Compound & Space group & Method & Mean distance from Nb to its 11 nearest neighbours [Å] \\
\hline
orthorhombic ZrNb$_2$Ti$_3$Ge$_2$Si & Amm2 & DFT-r2SCAN & 2.916 \\